We ran r2SCAN+rVV10 on a (10-14) slab of Ca$_{2}$NBr (calcium nitride bromide) (space group No. 166) and found that its surface energy is 0.6 J/m2.